Calculated properties

When Sr4Ni3PdIn4 in Pm (-2% biaxial strain in the (010) plane) is calculated with DFT (r2SCAN) (remark: doubtful), the energy relative to the unstrained cell is 4.968 meV/atom.
We ran DFT-PBEsol on Hg3Zn2CdS3Se3 in Cm, No. 8 and found that its energy of formation is -0.41 eV/atom.